Calculated properties

| crystal | symmetry | theory | result |
|---|---|---|---|
| CaLiSb | Pnma, no. 62 | r²SCAN | 1D u_rms(Li) at 298 K 0.132 Å; 1D u_rms(Ca) at 298 K 0.108 Å; 1D u_rms(Sb) at 298 K 0.095 Å |
| Nb2CS MAX phase | P63/mmc | r²SCAN | 1D u_rms(Nb) at 298 K 0.066 Å; 1D u_rms(C) at 298 K 0.077 Å; 1D u_rms(S) at 298 K 0.064 Å |
| Al2(Se2O5)(SeO3)2 | Pc | r²SCAN | 1D u_rms(Al) at 298 K 0.074 Å; 1D u_rms(Se) at 298 K 0.080 Å; 1D u_rms(O) at 298 K 0.098 Å |
| K3BiTe3 | P213 | r2SCAN+rVV10 | 1D u_rms(K) at 298 K 0.170 Å; 1D u_rms(Bi) at 298 K 0.159 Å; 1D u_rms(Te) at 298 K 0.159 Å |
| ErSF | P4/nmm, no. 129 | r²SCAN | 1D u_rms(Er) at 298 K 0.068 Å; 1D u_rms(S) at 298 K 0.071 Å; 1D u_rms(F) at 298 K 0.086 Å |
| Ga6Ti10N | P-31m, no. 162 | r²SCAN | 1D u_rms(Ti) at 298 K 0.074 Å; 1D u_rms(Ga) at 298 K 0.079 Å; 1D u_rms(N) at 298 K 0.071 Å |
| layered MnLi2O3 | - | r2SCAN+U | 1D u_rms(Li) at 298 K 0.109 Å; 1D u_rms(Mn) at 298 K 0.053 Å; 1D u_rms(O) at 298 K 0.067 Å |
| Pt3Ta2S8 | Pbam, no. 55 | r²SCAN | 1D u_rms(Pt) at 298 K 0.085 Å; 1D u_rms(Ta) at 298 K 0.078 Å; 1D u_rms(S) at 298 K 0.089 Å |